At the r2SCAN ΔSCF on r2SCAN+rVV10 geometries level, a C atom (in C6H16N2Zr; bonded to 2 H, N and C; one of 2 alike) of the adsorbed product of the step O-H* + O-Zr(NEtMe)3* → (O)2Zr(NEtMe)2* + HNEtMe (earlier: Zr(NEtMe)4 binds at O-H and loses NEtMe as HNEtMe) on SiO2 (amorphous, 4.1 surface OH per nm²) (surface coverage 0.69 nm⁻²) (remark: not checked against measurements; one small patch, and a learned potential made the glass; the surface is metastable, as it has a lower form; the product may have lower forms) shows a core-level C 1s binding-energy shift (relative to C bonded to 2 H, N and C in gaseous Zr(NEtMe)4) of 0.22 eV, an initial-state part of the C 1s shift (relative to C bonded to 2 H, N and C in gaseous Zr(NEtMe)4) of 0.84 eV and a final-state (screening) part of the C 1s shift (relative to C bonded to 2 H, N and C in gaseous Zr(NEtMe)4) of -0.62 eV.